{"formula": "indium gallium aluminum oxide (In2GaAlO6)", "sg": "No. 146", "case": "+2.4% axial strain along [1-100] at fixed cross-section", "xc": "PBE", "electron effective mass [electron masses]": 0.20}
{"formula": "MnSe2O6", "sg": "No. 14", "xc": "WC", "magnetic moment [μB per atom]": 0.33}
{"formula": "Mo-Nb-Al compound MoNbAl4", "sg": "No. 3", "case": "at 10 GPa", "xc": "PBE", "density of states within about 0.4 eV of the Fermi level [states/eV per atom]": 0.737}
{"formula": "Fe-Co-Pt-Ni compound Fe6CoPtNi2", "sg": "No. 99", "xc": "MACE-MPA-0 (machine-learned potential)", "bulk modulus [GPa]": 184}